Task: estimate the r²SCAN result for InYBa2O5 (Ima2, no. 46).
Answer: bulk modulus B 94 GPa

Task: estimate the r²SCAN result for Ga3InZn14O20 (Cmc21, no. 36).
Answer: total magnetic moment per atom 0.00 μB per atom

Task: estimate the r²SCAN-L result for Cu7Au5 (C2/m).
Answer: total magnetic moment per atom 0.00 μB per atom

Task: estimate the r²SCAN result for Ba3B2N4 (Pm-3m).
Answer: mass density 4.67 g/cm^3, E_hull (compound itself excluded from the hull) 16 meV/atom and crystal binding energy relative to isolated atoms 5.39 eV atom⁻¹

Q: What does r²SCAN give for NaLaO4 (Pc, no. 7)?
A: The shear modulus G is 41 GPa and the elastic modulus is 107 GPa.

Q: What does r²SCAN give for a (151) slab of W5Sc2B7 (Cmcm, no. 63)?
A: The workfunction is 4.39 eV.

Q: What does r²SCAN give for a (100) slab of Sn3Cu3Ir4Zr4Sc3Sb4 (C2, no. 5) (remark: may be polar)?
A: The E_surf is 1.66 J m⁻².

Q: What does r²SCAN give for a (112) slab of ZrAs2 (I4/mcm, no. 140)?
A: The E_surf is 1.17 J m⁻².

Task: estimate the r²SCAN+U result for MoNi2O6 (Pbcn, no. 60).
Answer: total magnetic moment per atom 0.00 μB per atom

Q: What does r²SCAN give for RuZn (R-3m)?
A: The mass density is 9.97 g/cm^3, the E_hull (compound itself excluded from the hull) is 145 meV/atom, the crystal binding energy relative to isolated atoms is 3.86 eV atom⁻¹ and the density of states at the Fermi energy is 0.79 per eV per atom.

Q: What does r²SCAN give for AlNa5O4 (Pmmn, no. 59)?
A: The mass density is 2.52 g/cm^3, the E_hull (compound itself excluded from the hull) is 7 meV/atom and the crystal binding energy relative to isolated atoms is 4.01 eV atom⁻¹.

Q: What does r²SCAN+U give for NiCr2O7 (C2/c)?
A: The cell volume per atom is 13.1 Å^3/atom.